Q: What does MACE-MPA-0 (machine-learned potential) give for PtCo₅Rh₂Ru₂ (space group C2/m)?
A: The V/N is 13.0 Å³ per atom.

Task: estimate the r2SCAN result for SnAg₄(110) (space group I4/m) (9.2 Å film).
Answer: surface energy γ 0.95 J/m2

Task: estimate the HISS result for the (11-20) surface of PbSnSe2 (space group R-3m) (8.5 Å film).
Answer: ionisation energy 4.85 eV

Task: estimate the HSE06 result for neutral As_Al (site 2 of 3) in Al₆PAs₅ (space group P4̄m2) (48-atom cell).
Answer: calculated widest DOS gap near the Fermi level E_F 0.510 eV and calculated energy gap between occupied and unoccupied states 0.227 eV

Task: estimate the rVV10 result for CrSeI (space group P2₁/m).
Answer: maximum spin magnetic moment on a single atom 2.970 μB

Task: estimate the r2SCAN result for TiZrHf₂O₈ (space group P4̄2m).
Answer: a 5.039 angstrom and unit-cell edge length c 5.063 angstrom

Q: What does HSE06 give for a neutral Al-on-Ni antisite (4-fold site) in YNi2Al2 (space group I4/mmm) (30-atom cell, from the pure elements) (remark: doubtful: it includes the strain energy of another functional's geometry)?
A: The formation energy is 0.35 eV.

Q: What does HSE06 give for Ni₆RhW(100) (space group I4/mmm) (7.3 Å film) (remark: doubtful)?
A: The workfunction is 4.60 eV.

Task: estimate the r2SCAN result for neutral V_Zr (14-fold site) in CoZr₆Se₂ (space group P31m) (27-atom cell, from the pure elements).
Answer: formation energy 2.52 eV

Q: What does mBEEF give for Sn₂In₃NiY₃ (space group P6̄2m) (remark: doubtful: it includes the strain energy of another functional's geometry)?
A: The enthalpy of formation is -0.67 eV per atom.

Task: estimate the B1WC result for As_Zn in cubic ZnS (1 in 27).
Answer: net spin magnetisation per cell 1 μB and maximum spin magnetic moment on a single atom 0.271 μB

Q: What does PBEsol+DMFT give for a neutral S vacancy (site 4 of 7) in W3VS7Se (space group Pm) (24-atom cell)?
A: The max. long-lived d moment (PM state) is 0.271 μB and the max. d-shell μ_inst is 1.802 μB.

Q: What does PBEsol give for Tl₂K₄Rb₂SeCl₇ (space group P1) (middle pair)?
A: The pairwise interaction energy ΔE_int (positive = repulsive) is -1.276 eV.

Task: estimate the HSE06 result for Ir_Ru in AlNiRuTi (space group Pmmm) (1 in 8).
Answer: N(E) within ~0.4 eV of E_F 0.517 states/eV per atom

Task: estimate the rev-vdW-DF2 result for Mo_Ti in Ti₂ZrTe₆ (space group P3̄1m) (1 in 6).
Answer: N(E) within ~0.4 eV of E_F 0.557 states/eV per atom

Task: estimate the SevenNet-0 (machine-learned potential) result for a neutral S vacancy (next to 2 Cd and 4 Mg) in Mg2Cd2S3Se (space group Cmmm) (32-atom cell, from the pure elements).
Answer: formation energy 3.32 eV